Calculated properties

## Cl segregated at the Σ3 (112)[1-10] symmetric tilt grain boundary in fcc Ir, replacing Ir at the most open boundary site, coverage of one solute atom per 0.72 nm²
r2SCAN results
remark: this method missed its lab check
impurity segregation energy with respect to the substitutional position in bulk Ir (negative = attractive): -1.72 eV